LDA predicts that CrMnSb₂ (space group Pnnm, no. 58) has a DOS near E_F (about ±0.2 eV) of 0.661 states/eV per atom, a degree of spin polarisation around E_F of -15.79 % and a largest single-site spin moment (m_max) of 2.648 μB.

PET-OMAD-S (machine-learned potential) gives Sc4InAlN6 (space group Cm) a formation enthalpy of -1.53 eV per atom.